DFT results

transition state in the aqueous oxidation of the Ge-H bond of GeH3-H by H2O2 with F⁻, 3 further explicit waters, etchant at 1 mol/L, its parts already together, one-step oxidation; at this point: Ge-O forms, H-O forms, Ge-H breaks, O-O breaks and H transfer by ωB97M-V/SMD//B3LYP-D4 (remark: probably too high, as this functional overestimates saddles with a long O-O bond) → WBI of the Ge–H bond to the leaving group 0.75, central Ge atomic charge (IAO) 0.43 e, IAO charge q(H) of the leaving atom -0.01 e, Wiberg bond index of the forming Ge–O bond 0.14